Formula & Symmetry & Case & Functional & Remark & Result \\
\hline
Sc2InAlO6 & R3 & - & PBEsol & doubtful & reciprocal of the direction-averaged inverse hole effective mass 1.765 m0 \\
cubic Cd1 Li2 Pb1 & #225 & - & PET-OMat-S (machine-learned potential) & - & lowest q = 0 optical phonon frequency ν_opt (minus sign if imaginary) 63.83 cm⁻¹ \\
trigonal Mo2 Ru3 & #164 & - & PBEsol & - & N(E) within ~0.2 eV of EF 0.987 states/eV per atom \\
trigonal Mo1 Nb1 Te8 W2 & #156 & 4 GPa & rev-vdW-DF2 & - & atomic volume 24 Å^3/atom \\
GeZr3O8 & I4/mmm & - & PBE & without LO-TO splitting & highest Γ-point phonon frequency 657 cm⁻¹ \\
Al1 Sb1 & - & nanosheet & PBE & - & IP 5.0 eV \\
orthorhombic Ag1 Bi1 O2 & #26 & under biaxial strain of -1% in the (001) plane & PET-OMAD-S+D3(BJ) (machine-learned potential) & doubtful: it relaxed to a cell whose proportions differ from the given one's by over 8% & atomic volume 14 Å^3/atom \\
SrMgFeH6 & F-43m & on the lattice of CaMgFeH6 & HSE06 & - & calculated band gap Eg 4.1 eV \\